Simulation summary

Calculations on CsFeF₆ (cesium iron fluoride) (space group R-3m) with WC yield a lowest optical-branch frequency at the BZ center (negative for an imaginary mode) of 22.33 cm-1.
Calculations on In₄Se₃S (space group R3m) (at 2 GPa) with rVV10 yield a lowest optical-branch frequency at the BZ center (negative for an imaginary mode) of 26.55 cm-1.
With DFT (PBEsol), we obtain for intermetallic Co₂AgAl (space group P3m1) (+1% uniaxial strain along [1-100]) a lowest optical-branch frequency at the BZ center (negative for an imaginary mode) of 72.48 cm-1.
Calculations on SrAuIn₂Ge (strontium gold indium germanide) (space group I4mm) with HSE06 hybrid DFT yield a lowest optical-branch frequency at the BZ center (negative for an imaginary mode) of 57.12 cm-1.
With vdW-DF2, we obtain for ZnCdO₂ (zinc cadmium oxide) (space group P4/mmm) (+2.4% uniaxial strain along [001]) a lowest optical-branch frequency at the BZ center (negative for an imaginary mode) of -158.0 cm-1.
Calculations on intermetallic ReRh₂ (space group Cmcm) (at 5 GPa) with r2SCAN meta-GGA yield a lowest optical-branch frequency at the BZ center (negative for an imaginary mode) of 104.1 cm-1.
With N12, we obtain for InGa3As3N (space group Pm) a lowest optical-branch frequency at the BZ center (negative for an imaginary mode) of 53.32 cm-1.
With BEEF-vdW, we obtain for Ti₃Ge (titanium germanide) (space group I4/mmm) a lowest optical-branch frequency at the BZ center (negative for an imaginary mode) of 168.3 cm-1.
Calculations on FeCuN (iron copper nitride) (space group P4/nmm) (at 4 GPa) with SevenNet-l3i5 (machine-learned potential) yield a lowest optical-branch frequency at the BZ center (negative for an imaginary mode) of 66.72 cm-1.
Calculations on HfCuGe (hafnium copper germanide) (space group P6₃/mmc) with HSE06 hybrid DFT yield a lowest optical-branch frequency at the BZ center (negative for an imaginary mode) of 68.87 cm-1.
Calculations on NaScOsH₆ (sodium scandium osmium hydride) (space group F-43m) (on the lattice of NaLaOsH6) with DFT (PBEsol) yield a lowest optical-branch frequency at the BZ center (negative for an imaginary mode) of -97.31 cm-1, an average high-frequency dielectric constant of 6.373, a static refractive index n(0) averaged over directions of 2.524 and a n_e − n_o of 0.000.
Calculations on cubic perovskite strontium ferrate(IV) (space group Pm-3m) (-3% biaxial strain in the (110) plane) with r2SCAN meta-GGA yield a lowest optical-branch frequency at the BZ center (negative for an imaginary mode) of 164.1 cm-1.
With DFT (PBEsol), we obtain for Sr4SbTe2Cl (space group I4/mmm) (+2.4% biaxial strain in the (100) plane) a lowest optical-branch frequency at the BZ center (negative for an imaginary mode) of -34.99 cm-1.
Calculations on intermetallic Ti₈Fe₂ZnCd (space group I4/mmm) with PET-OMat-S (machine-learned potential) yield a lowest optical-branch frequency at the BZ center (negative for an imaginary mode) of 100.6 cm-1.
With HSE06 hybrid DFT, we obtain for BeZn₃O₄ (beryllium zinc oxide) (space group I-42m) a lowest optical-branch frequency at the BZ center (negative for an imaginary mode) of 152.9 cm-1.
Calculations on SnCd3SSe3 (space group R3m) (at 1.5 GPa) with DFT (PBEsol) yield a lowest optical-branch frequency at the BZ center (negative for an imaginary mode) of 53.16 cm-1.
Calculations on 3R-MoSe2 (space group R3m) (-3% uniaxial strain along [11-20]) with HSE06+D3 yield a lowest optical-branch frequency at the BZ center (negative for an imaginary mode) of 177.6 cm-1.
Calculations on LiICl₂ (space group R-3m) with r2SCAN meta-GGA (remark: doubtful: it relaxed to a cell whose proportions differ from the given one's by over 8%) yield a lowest optical-branch frequency at the BZ center (negative for an imaginary mode) of -141.0 cm-1.
Calculations on Hf2CrMn2Fe (space group C2/m) with MACE-MPA-0 (machine-learned potential) yield a lowest optical-branch frequency at the BZ center (negative for an imaginary mode) of 121.5 cm-1.
Calculations on MgAl₂Se₄ (magnesium aluminum selenide) (space group I-42m) (-1.5% biaxial strain in the (001) plane) with r²SCAN+D3(BJ) yield a lowest optical-branch frequency at the BZ center (negative for an imaginary mode) of 91.31 cm-1, an average high-frequency dielectric constant of 5.037, a static refractive index n(0) averaged over directions of 2.244 and a n_e − n_o of -0.069.
Calculations on Na₂LiAs₉ (sodium lithium arsenide) (space group C2/m) with PBEsol+D3(BJ)-ATM yield a lowest optical-branch frequency at the BZ center (negative for an imaginary mode) of -81.43 cm-1.
With DFT (PBEsol), we obtain for Ra₂MgF₆ (radium magnesium fluoride) (space group I4/mmm) a lowest optical-branch frequency at the BZ center (negative for an imaginary mode) of 61.41 cm-1, an average high-frequency dielectric constant of 2.622, a static refractive index n(0) averaged over directions of 1.619 and a n_e − n_o of -0.010.
Calculations on BaNbP2O8 (space group C2/m) (+2.25% uniaxial strain along [100]) with MACE-MPA-0 (machine-learned potential) yield a lowest optical-branch frequency at the BZ center (negative for an imaginary mode) of 18.00 cm-1.
With PET-OMAD-S (machine-learned potential), we obtain for SrAu3Ga2 (space group P6/mmm) a lowest optical-branch frequency at the BZ center (negative for an imaginary mode) of 25.81 cm-1.
Calculations on TiGaB (titanium gallium boride) (space group P-6m2) (-0.5% biaxial strain in the (0001) plane) with HSE06 hybrid DFT yield a lowest optical-branch frequency at the BZ center (negative for an imaginary mode) of -90.93 cm-1.
With r2SCAN meta-GGA, we obtain for SnSiGe₂ (space group P3m1) a lowest optical-branch frequency at the BZ center (negative for an imaginary mode) of 36.26 cm-1.
With DFT (PBEsol), we obtain for V₄InGeN₂ (space group P-6m2) a lowest optical-branch frequency at the BZ center (negative for an imaginary mode) of 77.62 cm-1, a phonon-limited in-plane resistivity ρ_ab at room temperature of 31.91 μΩ·cm, a c-axis resistivity due to electron-phonon scattering at room temperature of 189.2 μΩ·cm, a λ of 0.653 and an electronic MFP λ_e (T = 300 K) of 2.538 nm.
Calculations on Na2HfSO6 (space group R-3) with HISS+SOC yield a lowest optical-branch frequency at the BZ center (negative for an imaginary mode) of 50.27 cm-1.
With DFT (PBEsol), we obtain for intermetallic NbWCuAl₃ (space group R3m) a lowest optical-branch frequency at the BZ center (negative for an imaginary mode) of 120.9 cm-1.
With r2SCAN meta-GGA, we obtain for SnGeSi (space group P-3m1) a lowest optical-branch frequency at the BZ center (negative for an imaginary mode) of 44.18 cm-1.
Calculations on MgS₂ (magnesium sulfide) (space group Pa-3) with DFT (PBEsol) yield a lowest optical-branch frequency at the BZ center (negative for an imaginary mode) of 113.4 cm-1, a lattice thermal conductivity at room temperature, averaged over x, y and z of 9.938 W/m·K and an orientation-averaged phonon thermal conductivity at room temperature for isotopically pure material of 10.14 W/m·K.
With PET-OMat-S (machine-learned potential), we obtain for YCo3B2 (space group P6/mmm) (at 10 GPa) a lowest optical-branch frequency at the BZ center (negative for an imaginary mode) of 168.7 cm-1.